harmonic transition-state theory on optB88-vdW//rev-vdW-DF2 run on reaction Ru(PhEt)* + O* → Ru(cyclo[C(CHCH3)CHCHCHCHCH])* + OH* on Ru(10-11), PhEt: ethylbenzene (remark: the same calculation in rev-vdW-DF2 missed its lab check on barriers; the barrier may be too low, as DFT didn't follow the whole path) finished: log10 of the forward rate constant in s⁻¹ (200 °C, per site at unit coverages) = 0.8, log10 of the forward rate constant in s⁻¹ (300 °C, per site at unit coverages) = 2.9, log10 of the forward rate constant in s⁻¹ (400 °C, per site at unit coverages) = 4.4, log10 of the backward rate constant in s⁻¹ (300 °C, per site at unit coverages) = 2.1